First-principles data

Ca$_2$ScZrSb$_4$ (space group P2/m)
functional: r2SCAN+rVV10
permittivity at 633 nm (ε1): 1.2
permittivity at 633 nm (ε2): 9.1

BaRhIrAs$_2$ (space group I$\bar{4}$m2)
functional: DFT-r2SCAN
permittivity at 633 nm (ε1): 4.7
permittivity at 633 nm (ε2): 10